Calculated properties

When a regular Zn-O bond near the interface of amorphous Al2O3 on amorphous InGaZn4O7 (0.2 Å into the amorphous Al2O3 from interface 1, total charge 0, reaction: Zn-O + H2O → Zn-OH + H-O) is calculated with HISS (remark: one path at one site in one model; not checked against measurements), the forward energy barrier is 1.40 eV, the barrier height for the reverse reaction is 1.26 eV and the reaction energy (negative = exothermic) is 0.14 eV.
When a 2Si+1Ga-backed N dangling-bond trap near Si<sub>3</sub>N<sub>4</sub> on polar-face GaN (1.3 Å into the amorphous Si3N4 from interface 1, the Ga face, (0001), of GaN against Si3N4, total charge 0, reaction: N-H + H′2 → N-H′ + HH′) is calculated with RPBE (remark: one path at one site in one model; an end point may not be fully relaxed; more than one step, with one saddle converged; not checked against measurements), the forward energy barrier is 1.24 eV.
When near-interface V_O, monoclinic HfO<sub>2</sub>(001) on amorphous SiO<sub>2</sub> (6.0 Å into the amorphous SiO2 from interface 1, total charge +1, reaction: Si-H-Si → Si-Si + H on a nearby anion) is calculated with r2SCAN meta-GGA (remark: one path at one site in one model; not checked against measurements), the forward energy barrier is 2.03 eV, the barrier height for the reverse reaction is 1.32 eV and the reaction energy (negative = exothermic) is 0.71 eV.
We ran HISS on O-vacancy defect near the interface of an amorphous SiO<sub>2</sub> film on amorphous InGaZnO<sub>4</sub> (model #2) (3.4 Å into the amorphous InGaZnO4 from interface 2, total charge +1, reaction: H in the O vacancy → the vacancy + H on a nearby anion) (remark: one path at one site in one model; an end point may not be fully relaxed; not checked against measurements) and found that its forward energy barrier is 1.64 eV, its barrier height for the reverse reaction is 1.49 eV and its reaction energy (negative = exothermic) is 0.15 eV.